Relaxed structures from a DFT study of Si on Al's site near the interface of amorphous Al2O3 on amorphous SiO2

They can include metastable forms and reference structures, such as a clean host or a free molecule. Learned potentials proposed many of the starting structures, and made any amorphous part.

A periodic cell (Al51O148Si36, charge -1), relaxed in r2SCAN:
235
Lattice="11 0 0 0 11 0 0 0 24.3453" pbc="T T T"
Al 2.52 2.607 0.027
O 3.545 1.108 0.055
Al 2.178 8.707 0.104
Si 5.308 1.089 0.175
O 0.875 1.974 0.233
Si 6.973 7.432 0.293
O 3.884 9.252 0.286
Si 8.775 5.209 0.43
O 3.042 6.096 0.37
Al 5.87 4.546 0.671
Al 0.194 0.377 0.843
O 5.243 2.725 0.754
Al 10.482 2.916 0.783
O 1.698 10.302 0.826
O 9.568 1.472 1.217
O 7.598 4.348 1.21
O 6.02 6.494 1.214
Al 9.756 7.783 1.191
O 8.017 8.316 1.263
Al 3.42 10.695 1.343
O 9.532 6.049 1.637
O 5.143 0.337 1.695
O 2.753 3.281 1.697
O 1.865 8.01 1.692
Al 2.469 6.418 1.97
Al 4.367 3.087 2.324
O 10.944 3.548 2.355
O 5.385 4.489 2.427
O 10.501 8.599 2.488
O 0.299 0.02 2.643
Al 8.53 1.277 2.609
Al 1.219 9.409 2.685
O 1.275 5.467 2.847
Al 7.386 9.088 2.846
O 7.494 10.858 2.767
Al 10.407 5.189 2.953
Al 5.486 6.648 2.954
O 2.989 10.227 3.025
O 7.116 2.339 3.068
Al 1.62 3.63 3.055
Al 7.194 4.202 3.1
O 5.871 8.34 3.108
Al 5.965 0.905 3.24
O 3.705 6.519 3.271
O 4.5 2.019 3.705
O 8.864 4.419 3.711
O 1.674 2.032 3.936
Al 0.251 1.03 4.061
O 9.496 1.425 4.071
O 6.563 5.681 4.118
O 8.448 8.457 4.09
Al 10.25 8.096 4.248
O 2.87 4.08 4.326
O 10.238 6.346 4.281
O 1.004 8.697 4.387
Al 3.85 10.372 4.547
O 5.568 10.85 4.641
Al 3.099 5.759 4.773
Al 3.18 2.365 4.996
Al 9.166 5.275 5.314
Al 9.337 2.37 5.54
O 10.903 3.122 5.531
O 3.58 8.874 5.493
O 0.233 10.984 5.54
O 3.029 0.568 5.609
Al 7.934 8.288 5.791
Al 1.888 8.392 5.836
O 4.445 5.724 5.86
Al 6.275 6.004 5.872
O 2.016 6.642 6.045
O 8.381 3.742 6.098
O 7.981 10.083 6.13
Al 6.507 0.087 6.188
O 8.133 6.49 6.154
O 6.155 7.779 6.223
O 9.904 8.428 6.161
O 6.586 1.745 6.536
Al 9.717 10.422 6.479
Al 1.634 0.18 6.598
O 3.524 3.014 6.692
O 10.377 5.465 6.669
Al 4.729 8.622 6.798
O 9.413 1.224 6.862
Al 10.99 3.897 7.057
O 6.124 4.67 7.14
Al 7.117 3.221 7.185
O 5.585 10.082 7.24
Al 4.343 4.583 7.3
O 1.726 9.51 7.297
Al 9.773 6.891 7.537
O 1.549 4.255 7.705
Al 1.816 5.983 7.737
O 1.295 1.453 7.754
O 10.168 10.452 8.223
Al 2.517 2.827 8.272
O 3.488 5.877 8.349
Al 10.517 1.297 8.369
O 10.151 3.106 8.424
O 0.445 6.948 8.43
O 8.77 8.105 8.508
O 4.013 8.748 8.461
O 8.741 5.67 8.761
O 7.366 3.279 8.992
O 4.24 3.617 8.996
Al 2.436 9.364 8.972
Al 5.713 9.595 8.962
Al 8.944 9.692 9.225
O 7.327 10.378 9.309
Al 8.994 4.032 9.379
Al 7.76 6.984 9.406
O 6.23 7.909 9.625
O 5.053 0.086 9.721
Al 5.824 3.642 9.854
O 1.919 2.721 9.969
O 2.426 10.829 9.964
Al 3.674 5.325 10.138
O 10.827 1.009 10.211
Al 0.663 6.861 10.203
O 1.729 5.438 10.255
O 1.891 8.193 10.278
O 5.601 5.277 10.413
Al 6.663 0.614 10.513
Al 1.581 1.216 10.82
O 8.282 1.203 10.938
O 9.802 4.128 10.927
O 9.497 9.838 10.853
O 5.905 2.383 11.117
O 7.785 6.72 11.143
O 3.993 6.863 11.111
Al 4.014 10.793 11.107
Si 9.636 0.385 11.223
Al 5.85 6.956 11.21
O 10.326 7.226 11.198
Al 1.499 3.937 11.318
Si 2.906 7.96 11.61
O 3.321 4.128 11.703
O 3.656 9.302 11.897
O 5.809 10.88 11.945
O 3.089 0.961 12.067
O 0.933 2.317 12.227
O 7.598 3.95 12.243
Si 9.055 7.046 12.158
Si 9.18 4.258 12.417
Si 6.439 2.93 12.607
O 10.155 0.581 12.741
O 0.911 4.883 12.699
O 1.982 7.338 12.763
O 6.003 7.738 12.784
O 9.262 5.725 13.069
O 8.569 8.202 13.18
Si 10.769 1.962 13.339
Si 3.716 4.009 13.292
O 9.72 3.158 13.439
O 5.321 3.835 13.35
Si 6.091 0.211 13.503
O 6.862 1.654 13.516
Si 1.665 5.957 13.597
Si 3.239 1.088 13.701
Si 7.061 8.371 13.813
O 3.115 2.672 14.015
O 3.114 5.307 14.057
O 6.885 9.98 14.135
O 4.651 0.478 14.188
O 2.127 0.191 14.446
O 0.751 6.406 14.832
O 0.121 1.68 14.883
O 6.954 7.679 15.276
Si 1.083 0.615 15.614
O 0.326 10.35 16.232
Si 0.052 6.516 16.264
O 9.898 5.399 16.506
O 10.371 7.977 16.461
O 1.879 1.363 16.776
Si 6.872 7.798 16.882
Si 10.721 9.307 17.311
O 7.132 9.382 17.288
O 1.201 6.323 17.375
O 5.442 7.26 17.413
O 7.856 6.691 17.532
O 8.187 1.154 17.569
O 1.806 3.797 17.631
Si 8.892 5.489 17.785
O 8.239 3.98 17.954
O 3.242 8.322 18.024
Si 1.904 2.268 18.091
O 9.47 9.959 18.076
Si 7.986 10.562 18.059
Si 1.899 5.246 18.337
O 3.444 5.717 18.48
Si 4.257 7.137 18.481
O 0.707 8.893 18.505
Si 8.016 2.481 18.56
O 3.32 2.021 18.839
O 6.496 2.258 19.127
O 9.746 6.03 19.06
Si 2.2 8.985 19.059
O 0.755 1.785 19.154
O 2.528 10.546 19.175
O 7.27 10.76 19.511
O 1.073 5.095 19.733
Si 3.3 0.767 19.864
O 9.006 2.344 19.861
O 4.748 7.368 20.019
O 4.799 0.315 20.094
Si 6.276 0.93 20.053
Si 10.651 5.616 20.346
O 2.365 8.191 20.455
Si 0.791 1.386 20.749
O 10.936 0.088 21.15
O 2.371 1.196 21.143
O 9.63 4.601 21.096
Si 9.546 3.023 21.249
Si 3.709 7.69 21.257
O 0.065 6.635 21.495
O 6.47 1.376 21.577
O 0.078 2.582 21.558
O 10.014 8.863 21.9
O 3.423 6.348 22.111
O 4.305 8.947 22.103
Si 10.014 10.409 22.321
O 8.488 10.953 22.271
O 8.593 2.566 22.475
Si 0.036 7.81 22.589
Si 7.648 1.26 22.657
O 1.516 8.36 22.928
O 2.762 3.908 23.264
Si 3.573 5.313 23.379
Si 5.034 9.59 23.438
O 5.15 4.986 23.531
O 6.248 8.476 23.689
O 10.501 10.563 23.827
O 7.951 6.321 23.904
O 10.448 7.432 24.033
O 6.914 1.243 24.094
O 9.842 4.211 24.171

A periodic cell (Al51O148Si36, charge -1), relaxed in r2SCAN:
235
Lattice="11 0 0 0 11 0 0 0 24.3453" pbc="T T T"
Si 5.432 1.288 0.096
Al 2.492 2.628 0.087
Al 2.203 8.74 0.104
O 3.535 1.226 0.161
O 0.846 1.999 0.222
O 3.913 9.298 0.232
Si 6.939 7.456 0.314
Al 5.847 3.784 0.427
Si 8.702 5.221 0.39
O 3.016 6.103 0.357
Al 10.424 2.93 0.708
Al 0.204 0.386 0.825
O 1.731 10.325 0.817
O 7.55 4.271 1.084
O 9.613 1.457 1.232
Al 9.727 7.801 1.162
O 8.006 8.392 1.241
O 5.965 6.696 1.303
Al 3.481 10.803 1.298
O 5.213 0.474 1.636
O 9.425 6.071 1.626
O 1.915 8.029 1.692
O 2.696 3.318 1.76
Al 2.438 6.41 1.944
O 5.404 4.134 2.145
O 10.862 3.606 2.297
O 10.528 8.577 2.457
O 0.336 0.012 2.634
Al 8.522 1.301 2.583
Al 1.253 9.418 2.652
Al 7.401 9.15 2.837
O 7.503 10.896 2.8
Al 4.054 3.421 2.854
Al 10.3 5.215 2.929
O 1.264 5.48 2.919
Al 7.109 4.215 2.958
Al 5.448 6.858 2.952
O 3.038 10.268 2.989
O 7.128 2.356 3.067
Al 1.478 3.64 3.053
Al 5.941 0.972 3.214
O 3.694 6.513 3.236
O 5.867 8.498 3.271
O 8.748 4.486 3.67
O 4.456 2.031 3.819
O 9.52 1.463 4.044
O 1.583 2.104 4.042
O 6.324 5.623 3.985
Al 0.232 0.976 4.051
O 8.475 8.492 4.062
O 2.991 4.076 4.205
Al 10.252 8.093 4.215
O 10.226 6.345 4.276
O 1 8.715 4.372
Al 3.868 10.36 4.528
O 5.553 10.91 4.641
Al 3.035 5.805 4.739
Al 3.132 2.283 5.074
Al 9.141 5.273 5.302
Al 9.322 2.432 5.489
O 10.804 3.355 5.472
O 3.556 8.874 5.49
O 0.203 10.964 5.54
O 2.981 0.524 5.621
Al 7.877 8.273 5.732
O 4.358 5.734 5.849
Al 6.203 5.99 5.781
Al 1.863 8.411 5.831
O 8.007 6.464 5.975
O 1.959 6.653 6.032
O 8.333 3.755 6.088
O 7.949 10.079 6.113
Al 6.481 0.099 6.181
O 6.094 7.767 6.208
O 9.871 8.411 6.181
Al 9.668 10.447 6.468
Al 1.585 0.165 6.622
O 6.548 1.739 6.6
O 3.438 3.047 6.687
O 10.294 5.564 6.706
O 9.425 1.272 6.804
Al 4.7 8.627 6.804
Al 10.909 3.995 7.064
O 6.066 4.67 7.078
Al 7.079 3.24 7.177
O 5.566 10.081 7.234
Al 4.303 4.609 7.296
O 1.689 9.503 7.312
Al 9.815 7.013 7.565
O 1.251 1.484 7.73
O 1.488 4.302 7.701
Al 1.799 6.021 7.745
O 10.118 10.504 8.21
Al 2.452 2.868 8.268
Al 10.476 1.345 8.351
O 10.1 3.15 8.413
O 3.464 5.909 8.352
O 0.456 7.009 8.454
O 8.758 8.149 8.537
O 3.986 8.767 8.467
O 8.694 5.715 8.759
O 7.326 3.326 8.986
O 4.209 3.646 8.981
Al 2.412 9.373 8.985
Al 5.692 9.621 8.961
Al 8.918 9.74 9.239
O 7.302 10.413 9.309
Al 8.946 4.082 9.379
Al 7.733 7.023 9.414
O 6.206 7.946 9.648
O 5.029 0.117 9.711
Al 5.787 3.666 9.854
O 1.883 2.757 9.959
O 2.396 10.852 9.951
Al 3.657 5.361 10.149
O 10.802 1.053 10.199
Al 0.656 6.892 10.233
O 1.715 5.468 10.261
O 1.879 8.222 10.31
O 5.574 5.303 10.419
Al 6.641 0.647 10.51
Al 1.558 1.247 10.808
O 8.261 1.24 10.935
O 9.767 4.165 10.925
O 9.486 9.885 10.86
O 5.885 2.405 11.115
O 3.981 6.894 11.132
Al 3.996 10.82 11.093
Si 9.62 0.433 11.227
O 7.764 6.753 11.153
Al 5.84 6.979 11.24
O 10.307 7.258 11.207
Al 1.483 3.968 11.326
Si 2.899 7.993 11.637
O 3.305 4.148 11.702
O 3.644 9.34 11.909
O 5.797 10.893 11.935
O 3.08 1.006 12.029
O 0.92 2.355 12.217
Si 9.037 7.077 12.167
O 7.577 3.966 12.259
Si 9.157 4.287 12.422
Si 6.421 2.939 12.611
O 10.145 0.63 12.745
O 0.901 4.922 12.705
O 1.979 7.367 12.79
O 5.998 7.722 12.841
O 9.24 5.753 13.073
O 8.558 8.238 13.186
Si 10.77 2.006 13.347
Si 3.699 4.015 13.292
O 9.715 3.196 13.445
O 5.301 3.838 13.355
Si 6.064 0.216 13.5
O 6.838 1.658 13.514
Si 1.665 5.98 13.616
Si 3.208 1.097 13.668
Si 7.062 8.38 13.854
O 3.086 2.677 14.004
O 3.112 5.316 14.061
O 4.614 0.484 14.166
O 6.845 9.988 14.152
O 2.071 0.175 14.344
O 0.16 1.741 14.887
O 0.778 6.424 14.868
O 7.034 7.71 15.332
Si 1.088 0.607 15.566
O 0.246 10.396 16.181
Si 0.122 6.494 16.324
O 9.934 5.412 16.534
O 10.504 7.969 16.579
O 2.016 1.25 16.7
Si 6.933 7.778 16.946
Si 10.78 9.363 17.343
O 1.265 6.18 17.408
O 5.513 7.143 17.402
O 7.146 9.357 17.406
O 8.238 1.129 17.608
O 7.946 6.703 17.61
O 1.786 3.616 17.701
Si 8.964 5.477 17.84
O 3.222 8.05 17.922
O 8.328 3.963 17.976
Si 1.985 2.071 18.076
O 9.504 9.926 18.137
Si 8.022 10.552 18.147
Si 1.955 5.084 18.358
O 3.528 5.495 18.43
Si 4.298 6.941 18.424
O 0.871 9.13 18.491
Si 8.112 2.468 18.592
O 3.387 1.884 18.862
O 0.844 1.411 19.047
Si 2.364 8.888 18.992
O 9.83 5.957 19.131
O 3.094 10.307 19.106
O 6.598 2.303 19.177
O 7.335 10.808 19.605
O 1.165 5.014 19.776
Si 3.478 0.637 19.902
O 9.127 2.297 19.869
O 4.756 7.218 19.965
Si 6.444 1.046 20.208
O 4.96 0.509 20.418
Si 10.745 5.519 20.406
O 2.384 8.064 20.389
Si 0.857 1.176 20.675
O 2.394 0.859 21.096
O 10.841 0.049 21.178
O 9.749 4.485 21.169
Si 3.721 7.558 21.198
O 0.352 2.545 21.346
Si 9.771 2.894 21.253
O 6.83 1.626 21.648
O 0.163 6.537 21.554
O 10.074 8.76 21.913
O 4.312 8.846 22
O 3.501 6.261 22.12
Si 9.992 10.297 22.357
O 8.435 10.743 22.355
O 9.087 2.267 22.585
Si 0.112 7.737 22.616
Si 7.868 1.186 22.799
O 1.585 8.33 22.923
O 2.752 3.899 23.305
Si 4.998 9.432 23.334
O 5.36 10.987 23.32
Si 3.608 5.269 23.43
O 5.165 4.887 23.644
O 6.263 8.466 23.625
O 7.921 6.378 23.9
O 10.515 10.493 23.852
O 9.82 4.272 24.139
O 10.53 7.39 24.071
O 7.201 1.285 24.259

A periodic cell (Al51O148Si36, charge -1), relaxed in r2SCAN:
235
Lattice="11 0 0 0 11 0 0 0 24.3453" pbc="T T T"
Al 2.43 2.581 0.029
Al 2.086 8.739 0.069
O 3.433 1.119 0.171
O 0.789 1.958 0.203
O 3.816 9.235 0.189
Si 5.278 1.274 0.276
Si 6.994 7.524 0.297
Si 8.794 5.276 0.434
O 3.054 6.057 0.351
Al 5.918 4.87 0.678
Al 10.433 2.93 0.777
O 1.654 10.297 0.846
Al 0.139 0.376 0.889
O 9.537 1.49 1.239
O 7.59 4.439 1.195
O 5.984 6.622 1.229
Al 9.786 7.832 1.174
O 8.034 8.389 1.247
Al 3.414 10.687 1.322
O 2.753 3.318 1.65
O 5.168 0.219 1.669
O 9.513 6.113 1.656
O 1.854 8.003 1.652
Al 2.463 6.414 1.937
Al 4.425 2.92 2.069
O 10.931 3.564 2.344
O 5.377 4.369 2.272
O 10.515 8.612 2.491
Al 8.516 1.317 2.636
O 0.282 0.029 2.673
Al 1.226 9.421 2.679
O 1.263 5.484 2.804
O 7.507 10.892 2.789
Al 10.398 5.203 2.941
Al 7.418 9.145 2.858
Al 1.637 3.652 3.022
Al 5.454 6.787 2.998
O 2.985 10.203 3.008
O 7.097 2.356 3.064
Al 7.149 4.202 3.062
O 5.881 8.443 3.121
Al 5.934 0.908 3.202
O 3.696 6.543 3.255
O 4.463 2.024 3.624
O 8.819 4.46 3.69
O 1.67 2.049 3.898
O 6.462 5.686 4.045
Al 0.246 1.062 4.073
O 9.487 1.448 4.09
O 8.464 8.453 4.077
Al 10.267 8.088 4.248
O 10.261 6.338 4.286
O 2.795 4.116 4.362
O 1.01 8.704 4.387
Al 3.844 10.4 4.528
O 5.56 10.882 4.636
Al 3.081 5.779 4.77
Al 3.181 2.398 4.946
Al 9.169 5.272 5.306
O 10.902 3.112 5.546
O 3.588 8.901 5.484
O 0.227 10.998 5.547
O 3.016 0.593 5.582
Al 9.334 2.365 5.572
Al 6.261 6.01 5.835
Al 7.938 8.282 5.777
Al 1.9 8.416 5.835
O 4.434 5.745 5.85
O 8.39 3.749 6.1
O 8.094 6.474 6.085
O 2.017 6.67 6.052
O 7.991 10.084 6.108
Al 6.518 0.097 6.168
O 6.148 7.791 6.19
O 9.9 8.407 6.168
O 6.61 1.75 6.529
Al 9.72 10.428 6.49
Al 1.639 0.201 6.59
O 3.535 3.022 6.676
O 10.368 5.477 6.673
Al 4.739 8.646 6.787
O 9.409 1.222 6.891
Al 10.998 3.913 7.057
O 6.121 4.676 7.106
Al 7.117 3.234 7.177
O 5.611 10.092 7.237
Al 4.345 4.591 7.284
O 1.738 9.531 7.294
Al 9.808 6.914 7.549
O 1.561 4.272 7.698
Al 1.836 6 7.739
O 1.302 1.465 7.756
O 10.186 10.45 8.23
Al 2.528 2.838 8.258
O 3.506 5.89 8.347
Al 10.529 1.306 8.378
O 10.163 3.119 8.427
O 0.463 6.961 8.437
O 8.783 8.116 8.513
O 4.026 8.766 8.452
O 8.743 5.686 8.75
O 7.369 3.297 8.984
O 4.253 3.63 8.989
Al 2.449 9.38 8.967
Al 5.731 9.607 8.96
Al 8.963 9.699 9.241
O 7.346 10.384 9.32
Al 8.998 4.047 9.37
Al 7.767 6.995 9.405
O 6.239 7.92 9.628
O 5.071 0.098 9.72
Al 5.831 3.649 9.855
O 1.935 2.735 9.96
O 2.442 10.842 9.96
Al 3.693 5.337 10.133
O 10.841 1.021 10.217
Al 0.682 6.873 10.211
O 1.748 5.452 10.253
O 1.909 8.206 10.278
O 5.617 5.287 10.415
Al 6.68 0.622 10.519
Al 1.598 1.231 10.814
O 9.791 4.145 10.924
O 9.515 9.853 10.869
O 8.297 1.214 10.951
O 5.92 2.394 11.121
O 7.799 6.737 11.143
O 4.01 6.873 11.113
Al 4.028 10.804 11.102
Si 9.654 0.4 11.237
Al 5.866 6.965 11.219
O 10.341 7.241 11.2
Al 1.518 3.95 11.314
Si 2.924 7.972 11.61
O 3.335 4.135 11.705
O 3.674 9.314 11.897
O 5.82 10.888 11.948
O 3.101 0.971 12.06
O 0.95 2.339 12.218
Si 9.069 7.061 12.16
O 7.601 3.964 12.267
Si 9.184 4.273 12.419
Si 6.445 2.936 12.616
O 0.92 4.901 12.69
O 10.18 0.603 12.753
O 2 7.348 12.764
O 6.02 7.734 12.804
O 9.274 5.739 13.069
O 8.583 8.215 13.186
Si 10.795 1.989 13.342
Si 3.719 4.007 13.296
O 9.737 3.176 13.439
O 5.323 3.834 13.361
Si 6.095 0.215 13.508
O 6.864 1.659 13.524
Si 1.676 5.968 13.596
Si 3.239 1.084 13.697
Si 7.078 8.378 13.828
O 3.115 2.668 14.017
O 3.117 5.305 14.063
O 6.89 9.986 14.143
O 4.65 0.474 14.188
O 2.118 0.174 14.417
O 0.767 6.422 14.834
O 0.173 1.727 14.886
O 6.991 7.704 15.303
Si 1.084 0.603 15.595
O 0.24 10.378 16.188
Si 0.057 6.493 16.264
O 9.861 5.412 16.453
O 10.423 7.966 16.509
O 1.934 1.263 16.779
Si 6.864 7.779 16.909
Si 10.714 9.335 17.312
O 1.177 6.197 17.38
O 5.436 7.16 17.366
O 7.076 9.355 17.383
O 8.19 1.123 17.589
O 7.865 6.691 17.567
O 1.651 3.637 17.741
Si 8.886 5.462 17.755
O 8.233 3.956 17.893
O 3.173 8.105 17.933
Si 1.858 2.098 18.141
O 9.439 9.915 18.098
Si 7.961 10.547 18.12
Si 1.867 5.119 18.348
O 3.442 5.525 18.393
Si 4.229 6.963 18.398
Si 8.019 2.476 18.546
O 0.759 9.032 18.491
O 3.256 1.946 18.945
O 9.759 5.935 19.04
Si 2.265 8.901 18.994
O 0.72 1.433 19.122
O 6.492 2.277 19.093
O 2.873 10.374 19.111
O 7.271 10.806 19.582
O 9.014 2.382 19.849
O 1.105 5.099 19.785
Si 3.342 0.661 19.934
O 4.703 7.204 19.944
Si 6.327 1.03 20.137
O 4.853 0.445 20.34
Si 10.655 5.594 20.349
O 2.345 8.092 20.394
Si 0.733 1.218 20.756
O 2.283 0.893 21.159
Si 9.638 2.992 21.238
O 9.678 4.584 21.159
Si 3.679 7.562 21.177
O 10.717 0.117 21.329
O 0.208 2.601 21.387
O 0.005 6.71 21.424
O 6.656 1.65 21.568
O 4.306 8.826 21.995
O 9.838 8.851 21.996
O 3.399 6.266 22.094
O 8.858 2.448 22.545
Si 9.824 10.379 22.489
O 8.297 10.912 22.548
Si 10.957 7.824 22.571
Si 7.65 1.373 22.793
O 1.431 8.415 22.881
O 2.703 3.855 23.234
Si 4.942 9.441 23.344
Si 3.53 5.238 23.37
O 5.33 10.987 23.402
O 5.111 4.875 23.542
O 6.229 8.485 23.654
O 7.904 6.363 23.916
O 10.442 7.356 24.023
O 10.388 10.431 23.984
O 6.903 1.653 24.201
O 9.847 4.268 24.185

A periodic cell (Al51O148Si36, charge +1), relaxed in HSE06:
235
Lattice="11 0 0 0 11 0 0 0 24.3453" pbc="T T T"
Si 5.297 0.994 0.024
Al 2.375 8.438 0.045
Al 2.602 2.818 0.075
O 2.892 6.412 0.241
O 1.066 1.952 0.334
Si 7.155 7.415 0.262
Si 8.916 5.166 0.414
O 4.192 8.766 0.37
Al 5.985 4.825 0.611
O 2.359 10.315 0.583
Al 0.859 0.237 0.749
Al 10.548 2.816 0.783
O 7.653 4.363 1.132
O 9.44 1.578 1.158
O 6.093 6.553 1.195
Al 9.867 7.772 1.246
O 8.11 8.32 1.252
O 5.086 0.369 1.598
Al 3.805 10.092 1.582
O 9.582 6.034 1.655
O 1.869 8.057 1.72
O 2.778 3.428 1.763
Al 2.409 6.412 1.957
O 5.473 4.12 2.12
O 10.968 3.542 2.35
O 0.655 10.919 2.524
Al 8.527 1.292 2.555
O 10.528 8.566 2.61
O 7.466 10.879 2.717
Al 7.435 9.131 2.829
Al 4.122 3.427 2.865
Al 5.488 6.821 2.926
O 5.824 8.508 2.936
Al 1.257 9.24 2.896
Al 7.198 4.136 2.99
Al 10.362 5.127 2.99
O 1.309 5.47 2.959
O 7.124 2.306 3.103
Al 1.559 3.618 3.102
Al 5.937 0.93 3.24
O 3.737 6.459 3.174
O 3.109 9.93 3.171
O 8.811 4.39 3.675
O 4.496 1.995 3.777
O 6.392 5.625 3.923
Al 0.333 0.893 3.957
O 9.618 1.373 3.957
O 1.662 2.047 4.02
O 8.402 8.405 4.077
O 3.05 4.045 4.212
O 10.234 6.267 4.306
Al 10.213 8 4.337
O 1.011 8.549 4.515
O 5.579 10.825 4.634
Al 3.911 10.237 4.698
Al 3.058 5.776 4.763
Al 3.187 2.218 5.076
Al 9.182 5.19 5.342
Al 9.405 2.398 5.396
O 10.841 3.395 5.388
O 0.262 10.887 5.454
O 3.015 0.464 5.634
O 3.583 8.75 5.608
O 4.423 5.698 5.804
Al 6.253 5.935 5.762
Al 7.911 8.216 5.797
O 8.365 3.662 6.039
O 8.031 6.39 5.97
Al 1.889 8.295 5.979
O 2.005 6.544 6.106
O 7.982 10.045 6.092
Al 6.512 0.031 6.207
O 6.128 7.718 6.167
O 9.849 8.354 6.167
Al 9.696 10.44 6.429
Al 1.591 0.11 6.615
O 6.564 1.672 6.576
O 9.519 1.251 6.709
O 3.491 2.989 6.659
O 10.311 5.499 6.736
Al 4.746 8.501 6.903
Al 10.972 3.937 7.03
O 6.104 4.592 7.007
Al 7.116 3.167 7.146
O 5.592 9.997 7.233
Al 4.347 4.556 7.272
O 1.7 9.477 7.355
Al 9.821 6.917 7.632
O 1.277 1.453 7.686
O 1.545 4.224 7.674
Al 1.838 5.928 7.883
O 10.117 10.495 8.164
Al 10.515 1.32 8.327
Al 2.517 2.81 8.26
O 3.554 5.869 8.325
O 10.116 3.113 8.362
O 0.47 6.979 8.459
O 8.753 8.132 8.494
O 4.003 8.746 8.518
O 8.716 5.712 8.746
O 7.357 3.308 8.942
O 4.258 3.59 8.937
Al 2.44 9.374 9.031
Al 5.706 9.618 8.99
Al 8.925 9.726 9.208
Al 8.973 4.059 9.339
O 7.314 10.404 9.297
Al 7.747 7.015 9.41
O 6.221 7.926 9.611
O 5.048 0.116 9.71
Al 5.825 3.649 9.825
O 1.925 2.723 9.936
O 2.423 10.861 9.957
Al 3.714 5.347 10.137
O 1.754 5.455 10.125
O 10.832 1.036 10.159
Al 0.675 6.883 10.249
O 1.896 8.206 10.314
O 5.6 5.292 10.371
Al 6.661 0.648 10.509
Al 1.576 1.236 10.819
O 9.517 9.875 10.811
O 8.289 1.225 10.896
O 9.777 4.162 10.877
O 5.911 2.408 11.092
O 7.769 6.745 11.134
O 3.999 6.87 11.123
Al 4.024 10.833 11.112
Si 9.646 0.419 11.184
Al 5.856 6.974 11.216
O 10.301 7.258 11.168
Al 1.512 3.959 11.265
Si 2.931 7.983 11.633
O 3.316 4.162 11.664
O 3.691 9.323 11.864
O 5.8 10.927 11.934
O 3.06 0.964 12.072
Si 9.044 7.074 12.145
O 0.933 2.375 12.182
O 7.588 3.977 12.209
Si 9.167 4.288 12.374
Si 6.431 2.964 12.588
O 0.904 4.985 12.566
O 10.184 0.623 12.691
O 1.995 7.386 12.782
O 6.008 7.768 12.776
O 9.253 5.747 13.034
O 8.569 8.241 13.148
Si 10.776 2.007 13.302
O 5.306 3.877 13.306
Si 3.703 4.031 13.264
O 9.725 3.196 13.39
Si 6.087 0.248 13.496
O 6.848 1.694 13.499
Si 1.636 5.987 13.565
Si 3.232 1.105 13.706
Si 7.07 8.411 13.795
O 3.115 2.693 13.982
O 3.065 5.308 14.027
O 6.889 10.017 14.107
O 4.648 0.502 14.178
O 2.133 0.222 14.473
O 0.142 1.738 14.838
O 0.679 6.386 14.779
O 6.998 7.725 15.256
Si 1.045 0.643 15.598
O 0.231 10.384 16.145
Si 10.978 6.524 16.21
O 10.344 7.999 16.424
O 9.797 5.439 16.461
O 1.791 1.337 16.825
Si 6.839 7.835 16.852
Si 10.672 9.347 17.248
O 1.125 6.297 17.312
O 5.381 7.275 17.273
O 7.064 9.411 17.299
O 8.131 1.188 17.613
O 7.785 6.727 17.555
O 1.668 3.759 17.701
Si 8.821 5.518 17.76
O 3.191 8.319 17.942
O 8.172 4.012 17.952
O 9.419 9.977 18.03
Si 1.824 2.232 18.142
Si 7.936 10.583 18.062
Si 1.832 5.248 18.289
O 3.391 5.691 18.328
Si 4.199 7.106 18.323
O 0.696 8.998 18.435
Si 7.976 2.523 18.587
O 3.252 2.019 18.877
O 9.706 6.044 19.02
Si 2.184 9 18.993
O 0.7 1.713 19.217
O 6.485 2.286 19.219
O 2.604 10.515 19.244
O 7.236 10.76 19.53
O 1.076 5.235 19.733
Si 3.283 0.79 19.927
O 8.993 2.439 19.877
O 4.699 7.274 19.877
Si 6.292 0.946 20.122
O 4.787 0.419 20.247
Si 10.632 5.725 20.306
O 2.321 8.139 20.366
Si 0.746 1.385 20.817
O 9.686 4.697 21.12
Si 3.645 7.544 21.079
O 2.326 1.198 21.195
Si 9.535 3.127 21.248
O 10.902 0.107 21.317
O 10.964 6.822 21.414
O 6.612 1.308 21.642
O 0.027 2.597 21.6
O 3.368 6.239 21.977
O 4.288 8.672 22.066
O 9.891 8.954 22.17
O 8.529 2.796 22.484
Si 0.004 7.863 22.627
Si 10.071 10.492 22.573
O 8.623 0.178 22.797
Si 7.681 1.467 22.805
O 1.508 8.374 22.929
O 2.421 4.144 23.361
Si 3.4 5.398 23.351
Si 5.073 9.117 23.36
O 5.261 10.695 23.419
O 6.468 8.329 23.511
O 4.923 4.923 23.658
O 8.03 6.246 23.889
O 10.799 10.507 23.998
O 10.521 7.356 24.086
O 6.766 1.651 24.174
O 4.071 1.955 24.171
O 10.006 4.187 24.202
